Calculated properties

Q: What does PBEsol+SOC give for trigonal intermetallic CoAg$_{2}$Cu$_{3}$ [P$\bar{3}$m1, trigonal]?
A: The density of states within about 0.2 eV of the Fermi energy is 0.562 states/eV per atom, the maximum local spin moment is 1.652 μ_B and the largest orbital moment magnitude on any atom is 0.109 μ_B.

Task: estimate the r²SCAN+SOC result for the orthorhombic intermetallic BaMg$_{5}$Pt$_{2}$ (0 1 0) surface [Immm, orthorhombic] (12.2 Å film).
Answer: work function 3.15 eV

Q: What does DFT (PBEsol) give for a neutral $\mathrm{Zr_{S}}$ center (5-fold site) in cubic Sc$_{6}$ZrS$_{8}$ (scandium zirconium sulfide) [Fm$\bar{3}$m, cubic] (30-atom cell)?
A: The density of states within about 0.4 eV of the Fermi energy is 0.489 states/eV per atom.

Q: What does hybrid DFT (HSE06) give for the (0001) surface plane of hexagonal Sr$_{3}$RhN$_{3}$ (strontium rhodium nitride) [P6$_{3}$/m, hexagonal] (5.3 Å film) (remark: doubtful: it includes the strain energy of another functional's geometry)?
A: The surface energy is 0.72 J m⁻².

Q: What does HISS give for a $\mathrm{Rb_{Ba}}$ center (12-fold site) in rhombohedral intermetallic Ba$_{2}$CaAu [R3m, rhombohedral] (7.14% Rb)?
A: The density of states within about 0.4 eV of the Fermi energy is 0.927 states/eV per atom.

Q: What does DFT (r2SCAN) give for P substituting for Se (site 3 of 4) in Cd5HgSe6 [R3] (1 in 12)?
A: The ΔE$_{sub}$ is 2.31 eV.

Task: estimate the DFT (PBEsol) result for CoCu3 [P-6m2].
Answer: lowest optical phonon frequency at Γ (imaginary shown as negative) 84.11 cm-1

Task: estimate the DFT (PBEsol) result for the (010) surface of Sc2BiSbO8 [Cmmm] (3.5 Å film).
Answer: electron affinity 5.44 eV

Task: estimate the DFT (r2SCAN) result for the tetragonal intermetallic FeCoGa (1 0 0) surface [I4mm, tetragonal] (7.1 Å film).
Answer: density of states within about 0.2 eV of the Fermi energy 0.493 states/eV per atom, spin polarisation near the Fermi level -43.92 % and maximum local spin moment 3.060 μ_B

Q: What does DFT (PBEsol) give for orthorhombic intermetallic CoPt$_{5}$ [Amm2, orthorhombic]?
A: The density of states within about 0.4 eV of the Fermi energy is 1.382 states/eV per atom, the spin polarisation near the Fermi level is -32.70 % and the maximum local spin moment is 2.135 μ_B.

Task: estimate the TM result for hexagonal intermetallic Zr$_{3}$Co$_{2}$Sn$_{3}$ [P$\bar{6}$2m, hexagonal].
Answer: density of states within about 0.4 eV of the Fermi energy 0.681 states/eV per atom

Q: What does r²SCAN+D3(BJ) give for a $\mathrm{Se_{Bi}}$ center (8-fold site) in orthorhombic intermetallic Ba$_{2}$ZnBi$_{2}$ [Cmc2$_{1}$, orthorhombic] (1 in 12)?
A: The theoretical largest E$_{g}$ near the Fermi energy is 0.223 eV and the theoretical HOMO-LUMO energy gap ΔE$_{HL}$ is 0.000 eV.

Task: estimate the DFT (r2SCAN) result for a $\mathrm{Mn_{Mo}}$ center in tetragonal intermetallic Ti$_{2}$Mo$_{2}$Rh [I4/mmm, tetragonal] (1 in 10).
Answer: ΔE$_{sub}$ 0.76 eV

Task: estimate the WC result for orthorhombic intermetallic Ba$_{7}$ZrCa$_{4}$Au$_{4}$ [Imm2, orthorhombic] (far pair).
Answer: density of states within about 0.4 eV of the Fermi energy 1.062 states/eV per atom

Q: What does N12 give for a $\mathrm{Ir_{Mg}}$ center in güggenite (MgCu$_{2}$O$_{3}$) (1 in 8) (remark: doubtful: it includes the strain energy of another functional's geometry)?
A: The ΔE$_{sub}$ is 5.11 eV.

Task: estimate the DFT (r2SCAN) result for the rocksalt SrPo (0 0 1) surface (16.9 Å film).
Answer: surface energy 0.31 J m⁻²

Task: estimate the mBEEF result for the (010) surface of In2HfSiO7 [Cm] (8.8 Å film).
Answer: electron affinity 4.11 eV

Q: What does v2-sregTM give for the (010) surface of CsThS2F [P21/m] (4.2 Å film)?
A: The electron affinity is 2.16 eV.

Q: What does r²SCAN+rVV10 give for the (001) surface of WCrB [Pnma] (10.6 Å film)?
A: The density of states within about 0.2 eV of the Fermi energy is 0.613 states/eV per atom.

Task: estimate the r²SCAN+rVV10 result for a neutral Sc interstitial in MgSc2Br6 [C2/m] (27-atom cell, from the pure elements).
Answer: defect formation enthalpy ΔH$_{f}$ 1.51 eV

Q: What does r²SCAN+rVV10 give for monoclinic W$_{4}$MoS$_{7}$Se$_{3}$ [Cm, monoclinic]?
A: The cell length a is 27.36 Å, the cell length b is 3.212 Å and the c-axis lattice parameter is 6.638 Å.

Task: estimate the DFT (PBEsol) result for the orthorhombic intermetallic Ni$_{3}$Al (0 0 1) surface [Pmmn, orthorhombic] (12.8 Å film).
Answer: density of states within about 0.2 eV of the Fermi energy 1.228 states/eV per atom

Task: estimate the hybrid DFT (HSE06) result for In substituting for Ge in Ti2TaGe [P4/mmm] (1 in 8).
Answer: density of states within about 0.4 eV of the Fermi energy 0.582 states/eV per atom

Task: estimate the hybrid DFT (HSE06) result for the tetragonal ThAsS (1 0 1) surface [P4/nmm, tetragonal] (7.2 Å film) (remark: doubtful: it includes the strain energy of another functional's geometry).
Answer: surface energy 0.89 J m⁻²